DFT results

crystal; case; method; r(La-Cl) (center to ligand) [Å]; d(La–N) [Å]; θ(Cl–La–Cl) [degrees]; Cl–La–N angle [degrees]
gaseous LaCl2(NEt2)⁺; doublet, cation of: dichloro(diethylamido)lanthanum; ωB97X-D3(BJ); 2.544; 2.524; 119; 106